Formula	Space group	System	Theory	Result
Sc2GeSe	R-3m	(10-14) surface plane	the study of adsorption in HSE06 (starting from r2SCAN's structures)	E_ads(O) from HSE06 -0.66 eV
Ga2Cd2Te5	C2	(0 0 1) surface plane	the study of adsorption in HSE06 (starting from r2SCAN+rVV10's structures)	E_ads(O) from HSE06 1.83 eV; E_ads(S) from HSE06 0.53 eV; HSE06 adsorption energy of O relative to that of S 1.30 eV
In2ZnGeN4	Pmn21	(1 1 0) surface plane	the study of adsorption in HSE06 (starting from r2SCAN's structures)	E_ads(O) from HSE06 2.25 eV; E_ads(S) from HSE06 -0.63 eV; HSE06 adsorption energy of O relative to that of S 2.88 eV
GaCd2CuTe4	I-42m	(1 0 2) surface plane	the study of adsorption in HSE06 (starting from r2SCAN+rVV10's structures)	E_ads(O) from HSE06 1.71 eV; E_ads(S) from HSE06 0.63 eV; HSE06 adsorption energy of O relative to that of S 1.08 eV
Ge2Si	Pmma	(0 0 1) surface plane	the study of adsorption in HSE06 (starting from r2SCAN's structures)	E_ads(O) from HSE06 0.44 eV; E_ads(S) from HSE06 -0.46 eV; HSE06 adsorption energy of O relative to that of S 0.90 eV
InPt2Li2	R-3m	(0001) surface plane	the study of adsorption in HSE06 (starting from r2SCAN+rVV10's structures)	E_ads(O) from HSE06 0.58 eV; HSE06 adsorption energy of CO -1.53 eV; atomic oxygen adsorption energy minus CO adsorption energy with the HSE06 hybrid functional 2.12 eV
PdZn17HgTe18	Pmn21	(0 1 0) surface plane	the study of adsorption in HSE06 (starting from r2SCAN's structures)	E_ads(O) from HSE06 2.15 eV; E_ads(S) from HSE06 0.62 eV; HSE06 adsorption energy of O relative to that of S 1.52 eV
AlSc2Te	Cmcm	(0 1 0) surface plane	the study of adsorption in HSE06 (starting from r2SCAN's structures)	E_ads(O) from HSE06 0.13 eV
Cd5Mg2Sb2Te4	C2/c	(1 0 6) surface plane	the study of adsorption in HSE06 (starting from r2SCAN+rVV10's structures)	E_ads(O) from HSE06 1.05 eV; E_ads(S) from HSE06 -0.18 eV; HSE06 adsorption energy of O relative to that of S 1.23 eV
Ta6Hf20KC24Se4	P2/m	(0 0 1) surface plane	the study of adsorption in HSE06 (starting from r2SCAN's structures)	E_ads(O) from HSE06 2.61 eV
BiAuBa2	Fm-3m	(1 1 1) surface plane, slab: large	the study of adsorption in HSE06 (starting from r2SCAN+rVV10's structures)	E_ads(O) from HSE06 0.56 eV; E_ads(S) from HSE06 -1.66 eV; HSE06 adsorption energy of O relative to that of S 2.22 eV
AlSi2C2N	Pmn21	(0 1 0) surface plane	the study of adsorption in HSE06 (starting from r2SCAN's structures)	E_ads(O) from HSE06 1.93 eV; E_ads(S) from HSE06 -0.25 eV; HSE06 adsorption energy of O relative to that of S 2.18 eV